Simulation summary

(111)-oriented CoSi2 with a bare surface ending in the atomic planes Si, Co, Si, Co atom (bonded to 4 C and Co) of intact adsorbed Co2(CO)8, coverage 0.91 × 10¹⁴ cm⁻²; r²SCAN ΔSCF on r²SCAN+rVV10 geometries (remark: its lab check passed, but had no case like this; at best metastable, as a reacted form is lower; a charge-transfer final state, so the main line may lie higher; less sure for a transition metal in a compound); XPS chemical shift of Co 2p3/2 from the substrate component: 1.87 eV; ΔBE_final(Co 2p3/2) vs. substrate peak: 0.10 eV
pristine Co(0001), surface Co atom (bonded to 9 Co, and to O and C of the adsorbate; 0.1 Å above the adsorbate-free surface's top heavy atom) beside the adsorbed product of the step OMe* → O* + CH3* (earlier: OMe is adsorbed alone), coverage 1.19 × 10¹⁴ cm⁻²; PBEsol ΔSCF on r²SCAN+rVV10 geometries (remark: the product may have lower forms; about the mean of a spin-split line); XPS chemical shift of Co 2p3/2 from the substrate component: -0.04 eV